Simulation summary

| compound | space group | system | method | remark | result |
|---|---|---|---|---|---|
| CeSiO4 | I41/amd | Nb on Ce's site | r²SCAN with HSE06 band edges | further charges may be stable | emission FWHM at room temperature for hole capture in charge state 0 0.49 eV |
| GeTa2O6 | Cc | Ta_Ge center | r²SCAN with HSE06 band edges | - | emission FWHM at room temperature for hole capture in charge state +2 0.64 eV |
| Sc4C3 | I-43d | interstitial C | r²SCAN with HSE06 band edges | further charges may be stable | emission FWHM at room temperature for electron capture in charge state -1 0.29 eV |
| chalcopyrite CuGaS2 | I-42d | Co on Cu's site | r²SCAN with HSE06 band edges | - | emission FWHM at room temperature for electron capture in charge state +1 0.26 eV |
| WO2Cl2 (tungsten(VI) dichloride dioxide) | Pmc21 | vanadium substituting for W | r²SCAN+rVV10 with HSE06 band edges | further charges may be stable | emission FWHM at room temperature for electron capture in charge state 0 0.59 eV |
| brannerite-type CdV2O6 | C2/m | interstitial Cd | r²SCAN with HSE06 band edges | further charges may be stable | emission FWHM at room temperature for hole capture in charge state +1 0.49 eV |
| DyTb2Cs3S6 | C2/m | Zr_Dy center | r²SCAN+rVV10 with HSE06 band edges | further charges may be stable | emission FWHM at room temperature for hole capture in charge state 0 0.34 eV |
| BaAlNbO5 | C2/c | Al on Nb's site | r²SCAN with HSE06 band edges | - | emission FWHM at room temperature for electron capture in charge state -1 0.70 eV |
| InAuS | P21/c | In_Au center | r²SCAN with HSE06 band edges | - | emission FWHM at room temperature for hole capture in charge state +1 0.27 eV |
| Hf3O3N2 | Cmcm | C_N center | r²SCAN with HSE06 band edges | - | emission FWHM at room temperature for electron capture in charge state 0 0.57 eV |
| Ruddlesden–Popper Sr3Ti2O7 | I4/mmm | Ti on Sr's site, site 4e at 0 0 0.18 | DD-RSH-CAM | further charges may be stable | emission FWHM at room temperature for hole capture in charge state +1 0.81 eV |
| cerussite (PbCO3) | Pnma | interstitial Pb | r²SCAN with HSE06 band edges | further charges may be stable | emission FWHM at room temperature for hole capture in charge state 0 0.53 eV |
| HgMgSi2P4 | I-4 | Co_Mg center | r²SCAN with HSE06 band edges | - | emission FWHM at room temperature for hole capture in charge state -1 0.26 eV |
| SrZrO3 (SZO) | Pnma | N_O center, 8d site (0.21, 0.54, 0.71) | HSE06 hybrid DFT | further charges may be stable | emission FWHM at room temperature for electron capture in charge state 0 0.68 eV |
| TiSn9O20 | C2/m | F on O's site, site 4i at 0.06 0 0.25 | r²SCAN with HSE06 band edges | further charges may be stable | emission FWHM at room temperature for hole capture in charge state 0 0.59 eV |
| Tl2Rb3I5 | C2/m | Pb_Tl center | r²SCAN+rVV10 with HSE06 band edges | - | emission FWHM at room temperature for hole capture in charge state 0 0.52 eV |
| ZnErCsSe3 | Cmcm | Cs_Er center | r²SCAN+rVV10 with HSE06 band edges | further charges may be stable | emission FWHM at room temperature for electron capture in charge state -1 0.43 eV |
| CdZnTe2 | Cm | Te on Zn's site, site 2a at 0.49 0 0.49 | r²SCAN+rVV10 with HSE06 band edges | - | emission FWHM at room temperature for hole capture in charge state -1 0.43 eV |
| monoclinic aluminium niobate | - | V_O center, on the 4i (0.14, 0, 0.03) site | r²SCAN with HSE06 band edges | further charges may be stable | emission FWHM at room temperature for hole capture in charge state +1 0.77 eV |
| Na3Sn2ClF6 | R-3c | Tb on Na's site, site 12c at 0 0 0.18 | r²SCAN with HSE06 band edges | further charges may be stable | emission FWHM at room temperature for hole capture in charge state +1 0.63 eV |
| fergusonite yttrium niobate | C2/c | Ti_Nb center | r²SCAN with HSE06 band edges | further charges may be stable | emission FWHM at room temperature for electron capture in charge state 0 0.67 eV |
| Nb7TaLi8O24 | R3 | Mg_Li center, Wyck. 9b, frac. coords. 0.17 0.83 0.33 | HSE06 hybrid DFT | further charges may be stable | emission FWHM at room temperature for hole capture in charge state 0 0.58 eV |
| Rb2Te3 | Pnma | As_Te center, 4c position, (x, y, z) = (0.38, 0.25, 0.17) | r²SCAN+rVV10 with HSE06 band edges | - | emission FWHM at room temperature for hole capture in charge state -1 0.27 eV |
| monoclinic GaTe | C2/m | Te vacancy, site 4i at 0.34 0 0.32 | r²SCAN+rVV10 with HSE06 band edges | - | emission FWHM at room temperature for electron capture in charge state 0 0.27 eV |
| ordered CdTe0.75S0.25 | Pmm2 | S_Cd center, crystallographic site 1a located at 0, 0, 0 | r²SCAN+rVV10 with HSE06 band edges | further charges may be stable | emission FWHM at room temperature for hole capture in charge state -2 0.27 eV |
| ordered Hf0.5Zr0.5O2 | Cmmm | F_O center, on the 4g position, fractional coordinates 0.3, 0, 0 | r²SCAN with HSE06 band edges | further charges may be stable | emission FWHM at room temperature for hole capture in charge state 0 0.66 eV |
| diamond cubic silicon | - | Mo_i center | r²SCAN with HSE06 band edges | - | emission FWHM at room temperature for electron capture in charge state +1 0.16 eV |
| ordered CaSe0.2S0.8 | C2/m | N_S center, on the 4i (0.2, 0, 0.3) site | r²SCAN with HSE06 band edges | - | emission FWHM at room temperature for electron capture in charge state 0 0.49 eV |
| double perovskite calcium orthotellurate | - | N_O center, at (0.17, 0.18, 0.45) on a 4e lattice site | r²SCAN with HSE06 band edges | - | emission FWHM at room temperature for electron capture in charge state 0 0.70 eV |
| olivine-type SnMg2S4 | - | Sn_i center | r²SCAN with HSE06 band edges | further charges may be stable | emission FWHM at room temperature for hole capture in charge state 0 0.38 eV |
| monoclinic As2Se3 | P21/c | interstitial Ru | DD-RSH-CAM | - | emission FWHM at room temperature for electron capture in charge state +2 0.26 eV |
| LaOS | Cmce | C_O center | r²SCAN with HSE06 band edges | further charges may be stable | emission FWHM at room temperature for hole capture in charge state -2 0.44 eV |